{"compound": "cubic AgMg3S4", "space_group": "Pm-3m", "method": "r2SCAN", "ε2 at 0.5 eV excluding the intraband (Drude) term": 8.6, "ε2 at 0.75 eV excluding the intraband (Drude) term": 10, "ε2 at 1 eV excluding the intraband (Drude) term": 2.8, "ε2 at 1.25 eV excluding the intraband (Drude) term": 0.98, "ε2 at 1.5 eV excluding the intraband (Drude) term": 1.1, "ε2 at 2 eV excluding the intraband (Drude) term": 1.5}
{"compound": "orthorhombic La2AgAu3", "space_group": "Imm2", "method": "r2SCAN", "ε2 at 3 eV excluding the intraband (Drude) term": 4.9, "ε2 at 5 eV excluding the intraband (Drude) term": 8.1}
{"compound": "tetragonal MgTaZn2", "space_group": "P4/mmm", "method": "r2SCAN", "ε2 at 3 eV excluding the intraband (Drude) term": 24, "ε2 at 5 eV excluding the intraband (Drude) term": 8.5}
{"compound": "tetragonal Pt2RhSb", "space_group": "P4/mmm", "method": "r2SCAN", "ε2 at 0.5 eV excluding the intraband (Drude) term": 26, "ε2 at 0.75 eV excluding the intraband (Drude) term": 27, "ε2 at 1 eV excluding the intraband (Drude) term": 18, "ε2 at 1.25 eV excluding the intraband (Drude) term": 15, "ε2 at 1.5 eV excluding the intraband (Drude) term": 22, "ε2 at 2 eV excluding the intraband (Drude) term": 40}